Calculated properties

Cs2Zn2Cl3Br3 in No. 187, -1.2% equibiaxial strain in (10-10)
functional: PET-OMat-S (machine-learned potential)
E(ε) − E(0): 0.968 meV/atom
average in-plane stress (tensile positive): -0.413 GPa